Calculated properties

We ran hybrid DFT (HSE06) on rhombohedral Ta2W3Mo2 in R-3m, #166 ((0001) in-plane biaxial strain of +2%) and found that its average DOS within approximately ±0.2 eV of the Fermi level is 0.338 states/eV per atom, its E(ε) − E(0) is 15.91 meV per atom and its average in-plane stress (tensile positive) is 7.810 GPa.
We ran DFT (LDA) on MnCu3Te4 in P-43m and found that its average DOS within approximately ±0.2 eV of the Fermi level is 0.393 states/eV per atom, its spin polarization around the Fermi energy is 70.75 %, its isotropic shear modulus μ (Hill approximation) is 16.84 GPa, its Young's modulus E in the Hill approximation is 43.66 GPa, its largest local spin magnetic moment μ_spin is 2.551 μ_B and its magnetocrystalline anisotropy energy (positive for an easy axis) is 0.000 meV per atom.
We ran DFT (r2SCAN) on orthorhombic VW3 in Immm, #71 ((010) in-plane biaxial strain of -2.4%) and found that its average DOS within approximately ±0.2 eV of the Fermi level is 0.387 states/eV per atom, its avg. Fermi velocity vF is 7.292 10⁵ m/s, its E(ε) − E(0) is 28.11 meV per atom and its average in-plane stress (tensile positive) is -12.37 GPa.
When monoclinic V3Te2Se4 in Cm, #8 (-2% uniaxial strain parallel to [010]) is calculated with rev-vdW-DF2, the average DOS within approximately ±0.2 eV of the Fermi level is 0.549 states/eV per atom, the E(ε) − E(0) is 2.338 meV per atom and the σ (uniaxial, tension positive) is -1.863 GPa.
When tetragonal MoMn2Al5 in I4/mmm, #139 (-1.5% uniaxial strain parallel to [100]) is calculated with DFT (r2SCAN), the average DOS within approximately ±0.2 eV of the Fermi level is 0.439 states/eV per atom, the spin polarization around the Fermi energy is 18.49 %, the largest local spin magnetic moment μ_spin is 2.790 μ_B, the E(ε) − E(0) is 1.392 meV per atom and the σ (uniaxial, tension positive) is -2.086 GPa.
We ran rev-vdW-DF2 on trigonal MoW2Se3Te3 in P3m1, #156 (under 2 GPa) and found that its average DOS within approximately ±0.2 eV of the Fermi level is 0.364 states/eV per atom.
When UAsS in I4/mmm is calculated with DFT (LDA), the average DOS within approximately ±0.2 eV of the Fermi level is 1.763 states/eV per atom, the spin polarization around the Fermi energy is 71.56 % and the largest local spin magnetic moment μ_spin is 1.729 μ_B. In experiments on UAsS (P4/nmm), the ordered moment is 1.14 μB (for U, neutron diffraction).
We ran HISS on tetragonal HfTiZr4Sn4 in P4/m, #83 and found that its average DOS within approximately ±0.2 eV of the Fermi level is 0.589 states/eV per atom.